First-principles data

tetragonal Al2Sc3Zn in No. 123 by r²SCAN -> closest Sc–Zn contact distance 2.87 angstrom, closest Sc–Al contact distance 2.93 angstrom
monoclinic HgRb2Se4Zn2 in No. 12 by r²SCAN+rVV10 -> formation enthalpy -0.92 eV per atom
rhombohedral O12P3TiV in No. 161 by r²SCAN shifted to the HSE06 gap -> calculated absorption onset energy minus bandgap 0.05 eV, lowest photon energy with direct absorption coefficient α_dir ≥ 10 μm⁻¹ 2.94 eV, α_dir(589 nm) 0.00 per μm, ideal solar conversion efficiency of a 0.5 micron thick PV cell without phonon-assisted absorption 8.9 %
Pu2Os3Si in R-3m by r²SCAN -> maximum ρλ over the transport axes 13.2 ×10⁻¹⁶ Ω m², degree of transport spin polarisation -5 %
YRhAu2 in P4/mmm by r²SCAN -> cell volume per atom 18.1 Å3/atom
orthorhombic ordered Mg0.5Zn0.5Se in No. 62 by r²SCAN+rVV10 -> effective mass of electrons 0.22 mₑ
triclinic Cl6Na2TlV in No. 1 by r²SCAN+U+rVV10 -> net magnetic moment μ 0.20 μ_B/atom
trigonal CuInSe2 in No. 156 by r²SCAN+rVV10 -> CIELAB lightness L* 64, CIELAB a* -3, CIE 1976 b* coordinate 3, chroma C* 4
orthorhombic HfSnTe4 in No. 36 by r²SCAN+rVV10 -> B/G ratio 1.49, longitudinal wave speed cL 2.65 km/s, vt 1.58 km/s, average sound velocity 1.74 km/s, Debye characteristic temperature 164 K, minimum phonon thermal conductivity 0.32 W/m·K
monoclinic PtSrZn11 in No. 12 by r²SCAN -> strontium electric field gradient (Vzz) -3.41 ×10²¹ V/m², EFG asymmetry (Sr) 0.75, abs(CQ) for Sr 25.2 MHz, highest nuclear quadrupole resonance frequency of strontium 3.99 MHz
tetragonal As4Au3MgSr2 in No. 115 by r²SCAN -> imaginary dielectric function ε2 (interband only) at 3 eV 11, imaginary dielectric function ε2 (interband only) at 5 eV 7.9
cubic Ru3Ta in No. 221 by r²SCAN -> n(Ta 5d) per atom summed over filled states 3.8, tantalum 5d band centre (filled states only, Fermi level at zero) -2.87 eV, n(Ru 4d) per atom summed over filled states 7.2, ruthenium 4d band centre (filled states only, Fermi level at zero) -2.66 eV
SrNi3Ti4O12 in Im-3 by r²SCAN+U -> avg. Bader charge (Sr) 1.59 e, avg. Bader charge (Ni) 1.35 e, avg. Bader charge (Ti) 2.39 e, avg. Bader charge (O) -1.27 e
monoclinic HfRb2S6Sc2 in No. 12 by r²SCAN+rVV10 -> calculated lowest direct bandgap 2.53 eV, calculated Eg (with SOC) 1.92 eV
orthorhombic KO5PV in No. 33 by r²SCAN+U -> closest P–O contact distance 1.53 angstrom, closest V–O contact distance 1.67 angstrom, closest K–O contact distance 2.69 angstrom
tetragonal PdSb2Tb in No. 129 by r²SCAN -> volume-specific absorption cross-section σ_abs/V of a small sphere in H₂O (400–700 nm) 20 μm²/μm³, volume-specific absorption cross-section σ_abs/V of a small sphere in H₂O (700–1350 nm) 5.2 μm²/μm³